DFT results

amorphous InGaZnO4, Ga atom (bonded to 4 O at 1.85 to 1.89 Å), defect-free, quenched sample 1 by LAK on r²SCAN geometries (remark: such values missed their lab check; a learned potential made the glass) => quadrupole coupling C_Q of ⁷¹Ga 12.7 MHz